DFT results

Crystal & System & Method & Remark & Result \\
\hline
α-cristobalite SiO2(101) with 4.9 single silanols per nm² & reaction O-Zr(NEtMe)3* + NH3 → O-Zr(NH2)(NEtMe)2* + HNEtMe (co-reactant's ligand exchange; following O-H* + Zr(NEtMe)4 → O-Zr(NEtMe)3* + HNEtMe; the grafted Zr is bonded to one O and one OH of the surface), 1.63 nm² cell & r2SCAN+rVV10 & not checked against measurements & adsorption energy before reaction (negative if bound) -0.81 eV; E(separated products) − E(separated reactants) 0.61 eV; overall reaction energy at the best site found, separated reactants to separated products -0.04 eV; pre-desorption reaction energy, from separated reactants to adsorbed products -0.30 eV; energy of desorption of the gaseous product 0.90 eV \\
otherwise H-covered Si(110) & reaction SiH3CH3(g) → SiH3* + CH3* (dissociative adsorption) at two top atoms that surface each other across a trough (bare Si and bare Si), 1.25 nm² cell & RPBE//r2SCAN+rVV10 & not checked against measurements & adsorption energy before reaction (negative if bound) 0.12 eV; reaction energy from separated reactants to product -1.51 eV \\